crystal	space group	theory	result
MgGa14TcN16	Cm	r²SCAN	energy of formation -0.6 eV/atom
(10-12)-oriented NiAs-type CrSb surface	-	RPBE	adsorption energy of N by RPBE 0.36 eV
VW5Sn	I4/mmm	r²SCAN	density 15.36 g/cm³; energy above competing phases 53 meV/atom; cohesive energy 6.83 eV/atom; states at Fermi level 0.44 per eV per atom
BaHgS2	Pmc21	r2SCAN+rVV10	shear modulus 20 GPa; Young's modulus 51 GPa
IrAs2	Fdd2	r²SCAN	energy of formation -0.5 eV/atom
Sr12Ca4BiAs3Te10	Pm	HSE	calculated band gap 0.7 eV
Li7Co8AuC32O32	R3m	r²SCAN	density 1.95 g/cm³; cohesive energy 5.63 eV/atom
Rb5NaAl3O3(BO3)3	P-6	HSE	calculated least direct gap 4.37 eV
Ba23Sr6NiO30	P1	PBE0	energy of formation -2.6 eV/atom
PdAl2F8	C2/m	r²SCAN	energy of formation -3.2 eV/atom
Ti7V2Sn2C8	R-3m	r²SCAN	energy of formation -0.8 eV/atom
BaPbSe2	C2/c	HSEsol	volume 33 Å³/atom
pyrochlore Lu2Sn2O7	-	r2SCAN+U	density 8.50 g/cm³; energy above competing phases -18 meV/atom
Sr6Zn3In2Sn2Se16	I213	HSE	calculated band gap 2.6 eV
Ru4Si3	Pnma	r²SCAN	bulk modulus 253 GPa
AgNpO4	R-3m	r²SCAN	calculated band gap 0.8 eV